Calculated properties

We ran r2SCAN+rVV10 on rhombohedral MgAsSe₃ (R-3) and found that its m_e* in the ab plane is 0.42 m_0.
We ran hybrid DFT (HSE06) on orthorhombic gold difluoride (Cmce) and found that its computed bandgap energy is 2.22 eV.
When monoclinic LuCrOS₂ (C2/m) is calculated with DFT (r2SCAN), the magnetic moment per atom is 0.60 μ_B/atom.
When triclinic FeP₂O₇ (P-1) is calculated with r2SCAN+U shifted to the HSE06 gap, the n(589 nm) at 56° from the a axis is 1.73, the principal refractive index at 589 nm (42° from b) is 1.91 and the n(589 nm) at 47° from the a axis is 2.53.
We ran DFT (r2SCAN) on rhombohedral Zn₃ScAlO₆ (R3m) and found that its distance to the convex hull is 38 meV/atom, its atomization energy per atom is 5.15 eV/atom and its ρ is 4.92 g/cm³.
We ran DFT (r2SCAN) on cubic calcium nitride hydride (Fd-3m) and found that its pressure derivative of the band gap is 5.6 meV/GPa, its computed volume deformation potential of the band gap a_V is -0.33 eV, its computed change in the smallest direct energy gap per unit volumetric strain is -0.49 eV and its bulk modulus of elasticity is 59.0 GPa.
When cubic vanadium (Fd-3m) is calculated with DFT (r2SCAN), the mean V Bader volume is 13.8 Å³.
We ran r2SCAN+rVV10 on Ba2CeBe2As4 (C2/m) and found that its E(VB) − E(VB−1) is 0.28 eV.
When tetragonal La₂MgGaN (P4/mmm) is calculated with DFT (r2SCAN), the ε_1 at 633 nm is -1.1 and the imaginary part of the dielectric function at 633 nm is 19.
When hexagonal Ti₄GaCN₂ (P6₃/mmc) is calculated with DFT (r2SCAN), the second-order elastic constant C11 is 417 GPa, the second-order elastic constant C12 is 95.4 GPa, the second-order elastic constant C13 is 118 GPa, the second-order elastic constant C33 is 378 GPa and the second-order elastic constant C44 is 151 GPa.
We ran DFT (r2SCAN) on V6FeRu (Cmmm) and found that its modulus of elasticity in shear is 87.5 GPa, its E is 225 GPa, its negative ratio of transverse to axial strain is 0.28, its ρ is 7.50 g/cm³, its bulk modulus of elasticity is 173 GPa and its A_U is 0.69.
When KW3Cl9 (P-31m) is calculated with r2SCAN+U, the electron effective mass m* is 14.00 m_0.